Computed values

With r2SCAN meta-GGA, we obtain for monoclinic Cs₂O₃Zn₂ in C2/m, no. 12 an electrons per atom (filled shells, Cs 5p) of 5.9, a band centre from the valence band top (filled shells, Cs 5p) of -8.13 eV, an electrons per atom (filled shells, Zn 3d) of 9.9, a band centre from the valence band top (filled shells, Zn 3d) of -4.91 eV, an electrons per atom (filled shells, O 2p) of 5.4 and a band centre from the valence band top (filled shells, O 2p) of -1.82 eV.
With r2SCAN+rVV10, we obtain for monoclinic Li₃Sc₂Te₆Y in C2/m, no. 12 an energy above hull of 15 meV/atom, a cohesive energy of 4.15 eV/atom, a density of 5.01 g/cm³ and a formation energy with spin-orbit coupling of -1.417 eV/atom.
With r2SCAN meta-GGA, we obtain for orthorhombic PtZnZr₂ in Amm2, no. 38 a colour CIELAB (L*) of 79, a colour CIELAB (a*) of 1, a colour CIELAB (b*) of 8 and a colour CIELAB (C*) of 8.
Calculations on tetragonal Pd₆SiZn in I4/mmm, no. 139 with r2SCAN meta-GGA yield a mean Bader charge (Pd) of -0.23 e, a mean Bader charge (Zn) of 0.62 e and a mean Bader charge (Si) of 0.79 e.
With r2SCAN meta-GGA, we obtain for orthorhombic AlCsGeO₄ in Imm2, no. 44 a quadrupole coupling size (Ge) of 25.5 MHz and a highest NQR line (Ge) of 4.25 MHz.
Calculations on monoclinic Li₅O₅Ta in C2/m, no. 12 with r2SCAN meta-GGA yield a mean Bader basin volume (Li) of 3.1 Å³, a mean Bader basin volume (Ta) of 8.8 Å³ and a mean Bader basin volume (O) of 16.3 Å³.
Calculations on triclinic C₁₄H₁₈O₁₀S₂ in P1̄, no. 2 with r2SCAN+rVV10 shifted to the HSE06 gap yield a refractive index at 589 nm (at 54° from b) of 1.57, a refractive index at 589 nm (at 37° from b) of 1.75 and a refractive index at 589 nm (at 36° from c) of 1.79.
With r2SCAN meta-GGA, we obtain for cubic Ba₂CeO₆Pa in Fm3̄m, no. 225 a site moments (Ce) of 0.88 μB.
With r2SCAN+U, we obtain for Ca2MoO4 in Pbca a bulk over shear modulus of 2.44, a longitudinal sound speed of 7.14 km/s, a transverse sound speed of 3.67 km/s, a mean sound speed of 4.11 km/s, a Debye temperature of 518 K and a minimum lattice thermal conductivity of 1.4 W/(m K).
Calculations on monoclinic CdSO₄·H₂O in P2₁/c, no. 14 with r2SCAN meta-GGA yield an electron mass (at 11° from the normal to the bc plane) of 0.51 m_e, an electron mass (along b) of 0.52 m_e and an electron mass (at 11° from c) of 0.56 m_e.
With r2SCAN+U, we obtain for orthorhombic BiFeO₃ a distance to the next valence band of its spin of 0.00 eV.
With r2SCAN meta-GGA, we obtain for orthorhombic NiPd₂Pt₇Sb₂ in Cmmm, no. 65 a states at Fermi level with spin-orbit coupling of 0.71 per eV per atom.
With r2SCAN meta-GGA, we obtain for cubic C₂N₄Si in Pn3̄m, no. 224 an electrons per atom (filled shells, Si 3p) of 1.3, a band centre from the valence band top (filled shells, Si 3p) of -7.65 eV, an electrons per atom (filled shells, C 2p) of 1.9, a band centre from the valence band top (filled shells, C 2p) of -4.79 eV, an electrons per atom (filled shells, N 2p) of 4.2 and a band centre from the valence band top (filled shells, N 2p) of -4.00 eV.
Calculations on orthorhombic Cu₂O₃Sr in Cmmm, no. 65 with r2SCAN shifted to the HSE06 gap yield a theoretical onset above band gap of 0.35 eV, an onset of direct absorption at 10 per μm of 3.62 eV, a direct absorption at 589 nm of 0.00 per μm and an efficiency of an ideal solar cell 0.5 μm thick by direct absorption of 1.0 %.
Calculations on hexagonal Mg₂Pt₃Sr in P6/mmm, no. 191 with r2SCAN meta-GGA yield a bulk modulus of 104 GPa.
Calculations on Ta2VMo3 in P4/mmm with r2SCAN meta-GGA yield a nearest neighbours (V–Mo) of 2.69 Å and a nearest neighbours (Ta–Mo) of 2.76 Å.